First-principles data

InPbO3 in P-31m was studied in GGA-PBEsol, where its E_form equals -1.13 eV per atom.